Computed values

Q: What does PBEsol on HSE06 geometries give for the Zn–N complex (Zn(Al)–N(O)) in sapphire (alumina) (charge -1, spin 1/2, about C1 symmetry, nucleus: Al with 1 N at 1.86 Å and 5 O at 1.86 to 2.01 Å, 1.86 Å from the atom with the most spin) (remark: the isotropic part lacks core polarization)?
A: The isotropic component of the aluminum-27 hyperfine interaction is -28.3 MHz and the ²⁷Al anisotropic hyperfine constant b (A∥ = a + 2b) is 0.99 MHz.

Q: What does r2SCAN on HSE06 geometries give for Sc on Al's site next to a vacancy of N in wurtzite AlN (space group P63mc) (charge -2, spin 1/2, about C1 symmetry, nucleus: Al with 4 N at 1.85 to 1.90 Å, 5.28 Å from the atom with the most spin) (remark: the isotropic part lacks core polarization)?
A: The isotropic component of the aluminum-27 hyperfine interaction is 27.9 MHz and the ²⁷Al anisotropic hyperfine constant b (A∥ = a + 2b) is 1.56 MHz.